Crystal	Symmetry	Case	Functional	Remark	Result
monoclinic ZrO2	P21/c	Cl on O's site next to Nb on Zr's site, charge 0, spin 1, on the O site with 3 Zr at a mean 2.09 Å, about C1 symmetry, nucleus: Nb with 6 O at 2.11 to 2.24 Å and 1 Cl at 2.36 Å, part of the defect and with the most spin	PBEsol on HSE06 geometries	-	net spin on the atom (in its Voronoi cell) 1.231 electrons
4H-silicon carbide	-	carbon-on-silicon antisite next to chlorine incorporated on the carbon sublattice (C_Si–Cl_C), 4H polytype, charge +2, spin 1/2, on the hexagonal site of Si and the quasi-cubic site of C, about Cs symmetry, nucleus: Si with 4 C at 1.90 to 1.98 Å, 3.2 Å from the atom with the most spin	PBEsol on HSE06 geometries	-	net spin on the atom (in its Voronoi cell) 0.040 electrons
monoclinic HfO2	P21/c	F on O's site next to Sc on Hf's site, charge +1, spin 1/2, on the O site with 3 Hf at a mean 2.08 Å, about C1 symmetry, nucleus: F with 2 Hf at 2.15 to 2.27 Å and 1 Sc at 2.19 Å, part of the defect, 2.78 Å from the atom with the most spin	PBEsol on HSE06 geometries	-	net spin on the atom (in its Voronoi cell) 0.006 electrons
diamond cubic silicon	No. 227	substitutional gallium dopant next to nickel in an interstitial position (Ga_Si–Ni_i), charge 0, spin 1/2, about Cs symmetry, nucleus: Si with 4 Si at 2.34 to 2.36 Å, 4.47 Å from the atom with the most spin, mean of 2 alike	HSE06	-	net spin on the atom (in its Voronoi cell) 0.016 electrons; net s spin on the atom (in its PAW sphere) 0.001 electrons; net p spin on the atom (in its PAW sphere) 0.005 electrons; net d spin on the atom (in its PAW sphere) 0.002 electrons
HfZrO4	Pc	Ta on Hf's site, polar orthorhombic phase, Hf and Zr in alternate (001) planes, charge 0, spin 1/2, about C1 symmetry, nucleus: Zr with 7 O at 2.04 to 2.26 Å, 3.92 Å from the atom with the most spin	PBEsol on HSE06 geometries	-	net spin on the atom (in its Voronoi cell) 0.015 electrons
zinc-blende gallium phosphide	No. 216	antimony incorporated on the gallium sublattice (Sb_Ga), charge -1, spin 1/2, about C3v symmetry, nucleus: P with 3 Ga at 2.32 to 2.35 Å and 1 Sb at 2.59 Å, 2.59 Å from the atom with the most spin, mean of 3 alike	HSE06	-	net spin on the atom (in its Voronoi cell) 0.059 electrons; net s spin on the atom (in its PAW sphere) 0.001 electrons; net p spin on the atom (in its PAW sphere) 0.026 electrons; net d spin on the atom (in its PAW sphere) 0.002 electrons
zinc-blende indium phosphide	-	magnesium incorporated on the indium sublattice next to a phosphorus-on-indium antisite (Mg_In–P_In), charge 0, spin 1/2, about C1 symmetry, nucleus: In with 4 P at 2.54 to 2.61 Å, 6.46 Å from the atom with the most spin	PBEsol on HSE06 geometries	-	net spin on the atom (in its Voronoi cell) 0.021 electrons
corundum (alumina)	-	carbon incorporated on the aluminum sublattice next to chlorine incorporated on the oxygen sublattice (C_Al–Cl_O), charge +1, spin 1/2, about C1 symmetry, nucleus: C with 3 O at 1.35 to 1.41 Å, part of the defect and with the most spin	r2SCAN on HSE06 geometries	-	net spin on the atom (in its Voronoi cell) 0.697 electrons
zircon-type hafnium silicate	-	silicon-on-hafnium antisite next to a hafnium-site vacancy (Si_Hf–V_Hf), charge 0, spin 1, about C1 symmetry, nucleus: Hf with 8 O at 1.98 to 2.38 Å, 3.98 Å from the atom with the most spin	DD-PBE0 on HSE06 geometries	-	net spin on the atom (in its Voronoi cell) -0.008 electrons
rutile titanium dioxide	-	fluorine incorporated on the oxygen sublattice next to fluorine incorporated on the oxygen sublattice (F_O–F_O), charge +1, spin 1/2, about C1 symmetry, nucleus: F with 3 Ti at 2.12 to 2.14 Å, part of the defect, 4.06 Å from the atom with the most spin	PBEsol on HSE06 geometries	this charge is never the stable one	net spin on the atom (in its Voronoi cell) 0.000 electrons
tetragonal SrTiO3	I4/mcm	Os on Ti's site, charge +2, spin 1, about C1 symmetry, nucleus: Ti with 6 O at 1.88 to 2.01 Å, 3.94 Å from the atom with the most spin	r2SCAN on HSE06 geometries	some of the distortion may be the host's own	net spin on the atom (in its Voronoi cell) 0.014 electrons
zinc-blende gallium arsenide	No. 216	tungsten in an interstitial position (W_i), charge +1, spin 1/2, about C3v symmetry, nucleus: W with 4 Ga at 2.57 to 2.74 Å and 6 As at 2.78 to 2.89 Å, part of the defect and with the most spin	r2SCAN on HSE06 geometries	-	net spin on the atom (in its Voronoi cell) 0.705 electrons